amorphous indium-zinc oxide (1:1 In:Zn), O atom (bonded to 1 In and 2 Zn at 1.91 to 2.03 Å), defect-free, quenched sample 2; r²SCAN with semicore states (remark: such values missed their lab check; a learned potential made the glass); ¹⁷O quadrupole coupling C_Q (eQV_zz/h): 4.42 MHz
selenium–tantalum neutral-atom pair in isolation, lowest electronic state found, head-on collision, by centre-of-mass energy; scalar-relativistic MP2 (remark: not checked against measurements); turning-point distance for a collision energy of 1000 eV: 0.670 Å
gas-phase reaction Si(CH3)3(N(CH3)2) + cyclo[CH2SiH2CH2SiH2] → Si(CH3)3(CH2SiH2CH2SiH2N(CH3)2), second reactant: a molecular model of a carbosilane ring of two Si; surface modeled: a low-k organosilicate; transition-state theory with Eckart tunneling on ωB97M-V//ωB97X-D3(BJ) (remark: not checked against measurements); log10 of the per-collision reaction probability at 100 °C in the high-pressure limit: -26.6; log10 of the per-collision reaction probability at 200 °C in the high-pressure limit: -22.6; log10 of the per-collision reaction probability at 300 °C in the high-pressure limit: -19.9; log10 of the per-collision reaction probability at 400 °C in the high-pressure limit: -18.1
P-doped amorphous SiO2 (PSG) with eight Si atoms for every P atom (simulation cell Si₃₂P₄O₇₄), one CO2 molecule; r²SCAN+rVV10 (remark: not checked against measurements; the glass is a bond-switching model); incorporation energy at the lowest-energy site (relative to the isolated gas species, negative if bound, median of 5 supercells): -0.49 eV; dissolution energy at the most favorable site including zero-point energy (referenced to the free gas, negative for binding, median across 5 cells): -0.47 eV
the aqueous cleavage of the Si-Si bond of SiH3-SiH3 (a cluster model of silicon) by HF with HCl, 3 further explicit waters, etchant at 1 mol/L, its parts already together, direct path with no adduct; LC-ωPBE-D3(BJ)/SMD//B3LYP-D4 (remark: this method missed its lab check); Gibbs energy of activation at 25 °C taken as the largest increase from the reactants or any preceding minimum: 123.8 kJ/mol; common logarithm of the transition-state theory (TST) rate per bond per second with 1 molar pre-associated etchant at 25 °C: -8.9
the gas-phase dissociation BCl(OEt) → BCl + OEt; PBE0-D3(BJ)//ωB97X-D3(BJ) (remark: not checked against measurements; a structure keeps a stray imaginary mode); BDE at 0 K: 4.26 eV
wurtzite-type GaN with beryllium substituted on 8.33% and zirconium on 8.33% of the cation sites, stress-free, one quasi-random Ga40Be4Zr4N48 cell; hybrid DFT (HSE06) (remark: not checked against measurements); static relative permittivity ε_r normal to c at constant strain: 10.19; ε_33^S (static): 12.30
reaction Ni(acac)2* → Ni(CH3C(O)CC(CH3)O)(acac)* + H* on Al/Ni-terminated NiAl(110) precovered with 1.2 acac per nm², 1.64 nm² cell, acac: acetylacetonate; optB88-vdW//rev-vdW-DF2 (remark: the same calculation in rev-vdW-DF2 missed its lab check on clean surfaces' barriers; any barrier to entering the layer is left out); E_TS − E(gas-phase reactant): -0.35 eV
dissociative attachment of a free electron to TeOF₃ (gas phase, products TeOF₂⁻ and F); CCSD(T)//ωB97X-D3(BJ) (remark: not checked against measurements); E_th (thermochemical, 0 K): -0.14 eV
amorphous In-Ga-Zn-O (In:Ga:Zn = 4:1:1), H atom (neighbours In at 2.05 Å (which has 4 O), In at 2.06 Å (4 O), In at 2.32 Å (5 O); nearest O at 2.62 and 2.62 Å) at an O vacancy holding two H (charge 0; as two H on metals; the missing O was bonded to 4 In; nearest metals In at 2.2 Å, In at 2.2 Å, In at 2.2 Å, In at 2.3 Å and In at 3.7 Å); DFT (r2SCAN) (remark: such values missed their lab check, which had only other elements; a learned potential made the glass; includes a lasting rearrangement of the glass); ²H quadrupole coupling constant C_Q: 0.026 MHz; asymmetry η_Q of the quadrupole coupling tensor: 0.55
low-density amorphous InGaZnO₄ (4.75 g/cm³), Zn atom (bonded to 4 O; 2.49 Å from the defect) at interstitial H (charge -1; as a hydroxyl; nearest metals Zn at 2.5 Å, In at 2.7 Å, In at 2.7 Å, Ga at 2.9 Å and Ga at 3.6 Å); HSE06 on r²SCAN geometries (remark: such values missed their lab check; a learned potential made the glass; it may ionize in a larger cell; metals trap two of the electrons, and in HSE06 such forms are almost never as stable as charge +1); ⁶⁷Zn NQCC (C_Q): 28.3 MHz
gaseous AlCl(OH)2; PBE0-D3(BJ); permanent dipole moment: 1.71 D; HOMO level: -9.29 eV; computed ε_LUMO − ε_HOMO: 8.18 eV; ZPVE: 76.9 kJ/mol; molar entropy under standard conditions of pressure, 298 K: 319 J/(mol K); calculated harmonic wavenumber of the strongest IR absorption band: 648 cm-1